DFT results

Formula & Space group & Case & Method & E_surf [J/m^2] \\
\hline
(001)-oriented (H3O)2ZrF6 surface & No. 15 & terminated by H over F (out of HF), half a layer of O, H (out of HF) and H & r2SCAN+rVV10 & 0.48 \\
(110)-oriented BaGe2F6 surface & No. 15 & terminated by half a layer of F over GeF & DFT (r2SCAN) & 0.25 \\
BaSrNi4Ge2 & P-6m2 & (0001) surface, ending in half a plane of Ba over Ni & DFT (r2SCAN) & 0.82 \\
(101)-oriented RhSi3P3 surface & No. 4 & terminated by Si over 2 P & DFT (r2SCAN) & 1.32 \\
KNaThF6 & P-3 & (10-10) surface, ending in F over half a plane of Na and F & DFT (r2SCAN) & 0.51 \\
macedonite (lead titanate) & - & (110) face, terminated by half a layer of O over PbTiO & DFT (r2SCAN) & 1.06 \\
(100)-oriented RuSbAs surface & No. 31 & terminated by RuSbAs over RuSbAs & DFT (r2SCAN) & 1.38 \\
(010)-oriented aluminum titanate surface & No. 36 & terminated by O over O and Ti & DFT (r2SCAN) & 1.47 \\
(110)-oriented FeSnF6 surface & No. 2 & terminated by F over 2 F & r2SCAN+U & 0.40 \\
(110)-oriented Ti3W surface & No. 225 & terminated by Ti3W over Ti3W & DFT (r2SCAN) & 2.06 \\
(010)-oriented copper(II) hexafluoroantimonate surface & No. 2 & terminated by 2 F (out of 6 F) over Sb, 4 F (out of 6 F) and Cu & r2SCAN+rVV10 & 0.29 \\
(20-1)-oriented YSc2Te4 surface & No. 12 & terminated by Te over Sc & r2SCAN+rVV10 & 0.38 \\
MnFeO(BO3) & No. 62 & (010) face, terminated by MnFeO(BO3) over MnFeO(BO3) & r2SCAN+U & 0.96 \\
(001)-oriented La2NiBi surface & No. 62 & terminated by La over Bi & r2SCAN+rVV10 & 0.96 \\
(10-11)-oriented hexagonal delafossite silver ferrite surface & - & terminated by half a layer of Fe over O & r2SCAN+U & 1.13 \\
CaSiN2 & Pbca & (001) surface, ending in N over CaSi, N, N, CaSi, N, N and CaSi & DFT (r2SCAN) & 1.54 \\
(010)-oriented Ba2CuTeO6 surface & No. 2 & terminated by Ba over O & DFT (r2SCAN) & 0.72 \\
(10-1)-oriented tau1-Fe3Al3Si2 surface & - & terminated by FeSi over Al & DFT (r2SCAN) & 1.53 \\
(11-1)-oriented Ga(SO4)F surface & No. 15 & terminated by O over S, O and 2 O & DFT (r2SCAN) & 0.53 \\
(100)-oriented HfCuSiAs surface & No. 129 & terminated by HfCuSiAs over HfCuSiAs & DFT (r2SCAN) & 1.80 \\
(110)-oriented barium dysprosium niobate surface & No. 225 & terminated by 2 O over Ba2DyNbO2 & DFT (r2SCAN) & 1.42 \\
YRu2RhB2 & Cmmm & (001) surface, ending in half a plane of YB2 over Ru2Rh & DFT (r2SCAN) & 2.59 \\
(110)-oriented full-Heusler Ni2MnAl surface & - & terminated by Ni2MnAl over Ni2MnAl & DFT (r2SCAN) & 1.89 \\
(110)-oriented Co5Ge3 surface & No. 65 & terminated by half a layer of CoGe over Co & DFT (r2SCAN) & 1.40 \\